Simulation summary

[r2SCAN+D3(BJ)] ordered WS1.5Se0.5 (P1): cell length a = 5.543 Å, b = 6.399 Å, lattice parameter c = 6.568 Å